DFT results

Compound	Case	Functional	Remark	Result
sapphire (alumina)	F–Hf defect pair (F_{O}–Hf_{Al}), charge -1, spin 1/2, about C1 symmetry, nucleus: O with 4 Al at 1.87 to 2.01 Å, 3.32 Å from the atom with the most spin	r²SCAN on HSE06 geometries	-	C_Q(¹⁷O) 2.39 MHz; Voronoi atomic spin population ρ 0.065 electrons
monoclinic hafnium oxide	Mg–N defect pair (Mg_{Hf}–N_{O}), charge 0, spin 1/2, on the O site with 3 Hf at a mean 2.08 Å, about C1 symmetry, nucleus: O with 3 Hf at 2.14 to 2.18 Å and 1 Mg at 2.29 Å, 2.67 Å from the atom with the most spin	r²SCAN on HSE06 geometries	the sign means little, as η is near 1	C_Q(¹⁷O) -0.94 MHz